the Bethe-Salpeter equation (on r2SCAN's bands, from G0W0's gap) predicts that GeSO$_4$ in Pnma, #62 (gap: G0W0) has a computed first bright exciton energy (based on the G0W0 gap) of 6.66 eV.